{"formula": "Ga3Li", "sg": "Pm-3m", "xc": "r²SCAN", "mean atomic volume [Å^3/atom]": 16.2}
{"formula": "WMo2N3", "sg": "C2/m", "case": "biaxially strained by +3% in the (001) plane, cell otherwise fixed", "xc": "GGA-PBEsol", "avg. NN distance r_NN [Å]": 2.190, "distance from tungsten to the closest atom in its first coordination shell [Å]": 2.180, "longest W bond length in the first coordination shell [Å]": 2.197}
{"formula": "Co2HfSi2", "sg": "I4/mmm", "case": "under biaxial strain of -1.2% in the (001) plane", "xc": "GGA-PBEsol", "mean atomic volume [Å^3/atom]": 12.8}
{"formula": "Ga5N2P2As", "sg": "I-4m2", "xc": "GGA-PBEsol", "remark": "doubtful", "D(E) averaged from about 0.2 eV below to about 0.2 eV above E_F [states/eV per atom]": 0.041}